First-principles data

HSE06+D3 run on Bi₆SeS₅Te₃ [Cm] finished: density = 7.138 g/cm^3, mean NN distance = 2.888 Å, length of lattice vector a = 7.155 Å, cell length b = 12.40 Å, c-axis length = 10.12 Å, β (conventional cell) = 103.6 °
r²SCAN run on In₂Au₄ZrHf₃ [Amm2] finished: density = 13.65 g/cm^3, mean NN distance = 2.813 Å, length of lattice vector a = 7.010 Å, cell length b = 10.64 Å, c-axis length = 10.72 Å, average distance between Hf and its 14 nearest neighbours = 3.182 Å
r²SCAN run on Hf2Zr2CoRuSi4 [Cm] finished: density = 8.342 g/cm^3, mean NN distance = 2.489 Å, length of lattice vector a = 9.960 Å, cell length b = 3.905 Å, c-axis length = 9.438 Å, β (conventional cell) = 118.3 °
r²SCAN run on Al₈Ga₄PtPdLa₂ [I4/mmm] finished: density = 5.904 g/cm^3, mean NN distance = 2.612 Å, average distance between Pd and its 8 nearest neighbours = 2.553 Å, average distance between Pt and its 8 nearest neighbours = 2.553 Å